{"compound": "La₄Ru₄AlGa", "space_group": "C2", "method": "r2SCAN", "S-wave velocity of the polycrystalline material [km/s]": 1.908, "θ_D^el [K]": 227.3}
{"compound": "(100) Zr₃GeO surface", "space_group": "Cmcm", "system": "5.3 Å thick film", "method": "PBEsol", "E_vac − E_F [eV]": 3.36}
{"compound": "(110) TiRu₂Ge surface", "space_group": "Fm3̄m", "system": "4.3 Å thick film", "method": "PBEsol", "E_surf [J/m²]": 2.37}
{"compound": "(001) BaAg₂GeS₄ surface", "space_group": "I222", "system": "8.0 Å thick film", "method": "r2SCAN", "E_vac − E_VBM [eV]": 5.44}
{"compound": "BiNO₄", "space_group": "Aem2", "method": "rVV10", "length of lattice vector a [Å]": 9.609, "length of lattice vector b [Å]": 5.809, "unit-cell parameter c [Å]": 5.856}
{"compound": "(112̄0) rhombohedral PrAlO₃ surface", "system": "5.3 Å thick film", "method": "r2SCAN", "total magnetic moment per atom [μB/atom]": 0.40}
{"compound": "Cu3SbSe4", "space_group": "P-43m", "system": "neutral Cu vacancy, 32-atom cell, from the pure elements", "method": "PET-OMat-S (machine-learned potential)", "formation energy E_f [eV]": 0.62}
{"compound": "(010) CaRh₂B₂ surface", "space_group": "Fddd", "system": "6.9 Å thick film", "method": "HSE06", "E_vac − E_F [eV]": 4.09}